Calculated properties

crystal	case	method	remark	highest stable charge state [e]	q_min (most negative stable charge) [e]
monoclinic hafnium(IV) oxide	niobium substituting for hafnium adjacent to the oxygen vacancy (Nb_Hf–V_O)	HSE06	shallow levels aren't counted	3	-3